Calculated properties

[LDA] Ga2Mg2S2Se3 (space group P-3m1), 2D form, 1L nanosheet: mean electron effective mass = 0.13 electron masses
[HSE06+D3] ordered WS1.5Te0.5 (space group P2/m), 2D form, 3 layers thick: mean electron effective mass = 0.52 electron masses
[GGA-PBEsol] Tl3SbAs2Te6 (space group C2/m) (remark: doubtful: the gap is so narrow that the bands may be inverted): mean electron effective mass = 0.08 electron masses
[HSEsol] ordered SrSe0.25Te0.75 (space group Cmmm) (remark: doubtful): mean electron effective mass = 0.35 electron masses
[HSE] ordered In0.5Al0.5S (space group Pnma): mean electron effective mass = 0.27 electron masses
[r²SCAN] TiLiRb2Cl6 (space group P-3m1) (remark: doubtful): mean electron effective mass = 4.44 electron masses
[rVV10] ScSiSe3 (space group R-3): mean electron effective mass = 0.96 electron masses
[GGA-PBEsol] Hg3Pb3SeTeS4 (space group Cm): mean electron effective mass = 0.25 electron masses